DFT results

Task: estimate the r2SCAN+rVV10 result for a Nb-for-Sc substitution (Nb_Sc) in Sc3Ir2CoSn3 [P-62m] (1 in 9) (remark: doubtful).
Answer: density of states within about 0.4 eV of the Fermi energy 0.346 states/eV per atom, total spin magnetic moment of the cell 1.129 μ_B and highest spin magnetic moment among all atomic sites 0.713 μ_B

Task: estimate the PBEsol+D3(BJ) result for the (11-20) CsCaSbCl6 surface [P312] (10.5 Å film).
Answer: E_vac − E_CBM 3.55 eV

Task: estimate the optB88-vdW result for O substituting for As in IrAsTe [P213] (1 in 8) (remark: doubtful: it includes the strain energy of another functional's geometry).
Answer: substitution energy 1.13 eV

Q: What does GGA-PBEsol give for the (100) facet of trinickel boride (Ni3B) [I-4] (8.3 Å film)?
A: The density of states within about 0.2 eV of the Fermi energy is 0.879 states/eV per atom.